First-principles data

According to r2SCAN, InGaAl2O6 in R3 (-2% uniaxial strain along [0001]) has an energy relative to the unstrained cell of 3.820 meV/atom and a uniaxial stress, positive in tension of -6.253 GPa. At the PBEsol level, BaSrZr2O6 in Pmm2 (-1% uniaxial strain along [010]) shows an energy relative to the unstrained cell of 1.330 meV/atom and a uniaxial stress, positive in tension of -2.738 GPa. According to PBEsol, LiInTe2 (lithium indium ditelluride) in R3m (+2% biaxial strain in the (0001) plane, other dimensions held) has an energy relative to the unstrained cell of 4.952 meV/atom and a mean in-plane stress, positive in tension of 1.336 GPa. According to MACE-MPA-0 (machine-learned potential), Ni2PtRuGe4 in Pm (+2.4% biaxial strain in the (001) plane) has an energy relative to the unstrained cell of 9.481 meV/atom and a mean in-plane stress, positive in tension of 4.121 GPa. At the PET-MAD-S 1.6 (machine-learned potential) level, Ga4Ti5 in P63/mcm (-1.6% biaxial strain in the (0001) plane) shows an energy relative to the unstrained cell of 7.179 meV/atom and a mean in-plane stress, positive in tension of -4.727 GPa. At the AM05 level, alpha-quartz silicon dioxide (+1% uniaxial strain along [1-100]) shows an energy relative to the unstrained cell of 0.107 meV/atom and a uniaxial stress, positive in tension of 0.698 GPa. According to PET-OMat-S (machine-learned potential), NiRu3 in Cmc21 (-3% uniaxial strain along [001], other dimensions held) has an energy relative to the unstrained cell of 17.59 meV/atom and a uniaxial stress, positive in tension of -15.15 GPa. According to PET-OMat-S (machine-learned potential), MnTe (manganese(II) telluride) in Cmc21 (+0.75% uniaxial strain along [010]) (remark: doubtful) has an energy relative to the unstrained cell of 0.209 meV/atom and a uniaxial stress, positive in tension of 0.240 GPa. At the PBEsol level, TaGaCaSrO6 in I-4 (+3.6% biaxial strain in the (001) plane, other dimensions held) shows an energy relative to the unstrained cell of 30.95 meV/atom and a mean in-plane stress, positive in tension of 10.95 GPa. At the PET-OMat-S (machine-learned potential) level, CoNaCs2F6 in Fm-3m (-1.5% uniaxial strain along [111], other dimensions held) shows an energy relative to the unstrained cell of 0.823 meV/atom and a uniaxial stress, positive in tension of -1.051 GPa. At the PBE+D3 level, B2AlP2As in P3m1 (-1.2% uniaxial strain along [0001]) shows an energy relative to the unstrained cell of 1.964 meV/atom and a uniaxial stress, positive in tension of -3.495 GPa. According to PET-OMat-S+D3(BJ) (machine-learned potential), Ga6InAlSb6As2 in Imm2 (-2.4% uniaxial strain along [010]) has an energy relative to the unstrained cell of 3.955 meV/atom and a uniaxial stress, positive in tension of -1.896 GPa. According to PET-OMAD-S (machine-learned potential), TiO2 (titania) in P3221 (+2.4% biaxial strain in the (11-20) plane) has an energy relative to the unstrained cell of 6.090 meV/atom and a mean in-plane stress, positive in tension of 2.153 GPa. At the PBEsol level, SnSi5 in P21/m (-1% biaxial strain in the (001) plane) shows an energy relative to the unstrained cell of 2.375 meV/atom and a mean in-plane stress, positive in tension of -1.681 GPa. According to rigid-ion Morse (force field), ZrGe3O8 in C222 (-2% biaxial strain in the (100) plane) has an energy relative to the unstrained cell of 9.634 meV/atom and a mean in-plane stress, positive in tension of -6.990 GPa. According to LDA, trigonal tellurium in P3121 (+0.75% biaxial strain in the (11-20) plane) has an energy relative to the unstrained cell of 0.969 meV/atom and a mean in-plane stress, positive in tension of 0.634 GPa. At the PBE+D3(BJ) level, In2SeS in P-6m2 (+3% biaxial strain in the (0001) plane, other dimensions held) shows an energy relative to the unstrained cell of 11.93 meV/atom and a mean in-plane stress, positive in tension of 2.438 GPa. According to PBE, a sheet of V2O5 (+1.5% uniaxial strain along a shortest lattice vector) has an energy relative to the unstrained cell of 1.183 meV/atom and a uniaxial stress, positive in tension of 0.906 N/m. According to optB88-vdW, ZnMgO2 in P-4m2 (+1.5% biaxial strain in the (001) plane, other dimensions held) has an energy relative to the unstrained cell of 4.460 meV/atom and a mean in-plane stress, positive in tension of 3.660 GPa. At the LDA level, HgCdS2 in P3m1 (+2.4% biaxial strain in the (10-10) plane) shows an energy relative to the unstrained cell of 6.981 meV/atom and a mean in-plane stress, positive in tension of 2.005 GPa. According to EAM (force field), dhcp copper (+1% uniaxial strain along [11-20]) has an energy relative to the unstrained cell of 0.432 meV/atom and a uniaxial stress, positive in tension of 1.152 GPa. According to PBE+D3(BJ), Sb2Se2Te in R-3m (-1.5% uniaxial strain along [1-100], other dimensions held) has an energy relative to the unstrained cell of 1.825 meV/atom and a uniaxial stress, positive in tension of -1.377 GPa. At the MACE-MPA-0 (machine-learned potential) level, Al8P7As in Pmm2 (+1% uniaxial strain along [010]) shows an energy relative to the unstrained cell of 0.789 meV/atom and a uniaxial stress, positive in tension of 1.184 GPa. At the PET-OMat-S (machine-learned potential) level, L12 GaFe3 (-0.8% uniaxial strain along [001]) shows an energy relative to the unstrained cell of 0.094 meV/atom and a uniaxial stress, positive in tension of -0.347 GPa. According to MACE-MPA-0 (machine-learned potential), ScLa3 in Imm2 (-1.2% uniaxial strain along [010]) has an energy relative to the unstrained cell of 0.947 meV/atom and a uniaxial stress, positive in tension of -0.761 GPa. According to rigid-ion Morse (force field), ZrAl2SrO6 in Imm2 (+1.6% biaxial strain in the (001) plane) has an energy relative to the unstrained cell of 5.205 meV/atom and a mean in-plane stress, positive in tension of 4.805 GPa. At the r2SCAN+rVV10 level, ThGeO4 in I41/amd (-1% uniaxial strain along [100]) shows an energy relative to the unstrained cell of 1.189 meV/atom and a uniaxial stress, positive in tension of -2.694 GPa. At the PET-OMat-S (machine-learned potential) level, CdMgSSe in R3m (+2.4% uniaxial strain along [0001], other dimensions held) shows an energy relative to the unstrained cell of 3.954 meV/atom and a uniaxial stress, positive in tension of 1.953 GPa. According to SevenNet-0 (machine-learned potential), Al2RbKGe2O8 in P3 (+1% biaxial strain in the (0001) plane) has an energy relative to the unstrained cell of 1.071 meV/atom and a mean in-plane stress, positive in tension of 1.039 GPa. According to LDA, Nb4AsP3 in C2 (+4.5% shear strain between [001] and [010]) has an energy relative to the unstrained cell of 11.12 meV/atom and a shear stress of 5.111 GPa. According to PBEsol, MgTiGeO5 in Amm2 (+1.2% biaxial strain in the (010) plane) has an energy relative to the unstrained cell of 2.480 meV/atom and a mean in-plane stress, positive in tension of 2.966 GPa. At the MACE-MPA-0 (machine-learned potential) level, PtCo2Fe3 in P4/mmm (-1.5% biaxial strain in the (001) plane) shows an energy relative to the unstrained cell of 0.946 meV/atom and a mean in-plane stress, positive in tension of -0.812 GPa.